tetragonal LaCu2BiO2Se2 (No. 99), arsenic-for-selenium substitution (site 2 of 2), substitution level 1/8 / HSE / computed widest gap in the density of states around EF: 0.398 eV / computed HOMO-LUMO energy gap ΔEHL: 0.000 eV / maximum local spin moment: 0.138 μ_B
SiSn (I-4), As substituting for Si (next to 4 Si), 1 in 15 / HSE / computed widest gap in the density of states around EF: 0.870 eV / computed HOMO-LUMO energy gap ΔEHL: 0.000 eV
triclinic NiSeS5F2 (No. 1) / PET-MAD-S 1.6 (machine-learned potential) (remark: doubtful: it includes the strain energy of another functional's geometry) / ΔE_mix vs. P-1 NiS6F2 and P-1 NiSe6F2: 0.344 meV per atom
cubic TaNbMoMn (No. 216), neutral manganese-on-molybdenum antisite, 32-site supercell / r²SCAN / mean outward displacement of first-shell atoms from the defect site: -0.037 Å / largest displacement magnitude among host-lattice atoms: 0.041 Å
monoclinic PbCdI4 (No. 12), bismuth-for-cadmium substitution, substitution level 1/6 / SCAN+rVV10 (remark: doubtful: it includes the strain energy of another functional's geometry) / ΔE_sub: 2.03 eV
orthorhombic KSrNb2O6F (No. 71), neutral oxygen vacancy (site 2 of 4), 44-atom supercell, elemental reference states / HSE (remark: doubtful: it includes the strain energy of another functional's geometry) / E_form: 6.19 eV
orthorhombic TaVB3 (No. 63) / HSE (remark: doubtful: it includes the strain energy of another functional's geometry) / heat of formation: -0.86 eV/atom
Au4In (C2/m), neutral In-on-Au antisite, 30-atom cell / r2SCAN+D3(BJ)-ATM / electronic density of states near the Fermi level (within about 0.4 eV): 0.251 states/eV per atom
cubic Ta4Co3Ru5Al4 (No. 215) / r²SCAN / heat of formation: -0.66 eV/atom
chalcopyrite silver gallium selenide (No. 122), germanium-for-selenium substitution, substitution level 1/16 / HSE / lattice parameter c: 11.07 Å / mean dopant-site bond length (CN = 4): 2.490 Å / change in average atomic volume: -0.478 %
rhombohedral YCo2Zn(11-20) slab (No. 160), 8.0 Å thin film / DFT-LDA / electronic density of states near the Fermi level (within about 0.2 eV): 1.200 states/eV per atom / spin polarisation in the vicinity of the Fermi level: -36.82 % / maximum local spin moment: 1.137 μ_B
TaVMoC2 (R3m) / r²SCAN / electronic density of states near the Fermi level (within about 0.2 eV): 0.615 states/eV per atom